Simulation summary

With harmonic transition-state theory on optB88-vdW//rev-vdW-DF2, we obtain for the H-transfer step from adsorbed SiH<sub>2</sub>CH<sub>3</sub> to the Ru(0001) surface, SiH<sub>2</sub>CH<sub>3</sub>* → SiHCH<sub>3</sub>* + H* (remark: the same calculation in rev-vdW-DF2 missed its lab check on barriers; a bond is so stretched that an adsorbate may be little more than its pieces) a log10 of the forward rate constant in s⁻¹ (200 °C) of 11.5, a log10 of the forward rate constant in s⁻¹ (300 °C) of 11.7, a log10 of the forward rate constant in s⁻¹ (400 °C) of 11.9 and a log10 of the backward rate constant in s⁻¹ (300 °C, per site at unit coverages) of 10.8. Calculations on the reaction MoHI3* → MoI3* + H* on Mo(110) with harmonic transition-state theory on r2SCAN+rVV10//rev-vdW-DF2 (remark: the same calculation in rev-vdW-DF2 missed its lab check on barriers) yield a log10 of the forward rate constant in s⁻¹ (200 °C) of 10.3, a log10 of the forward rate constant in s⁻¹ (300 °C) of 10.8 and a log10 of the forward rate constant in s⁻¹ (400 °C) of 11.2.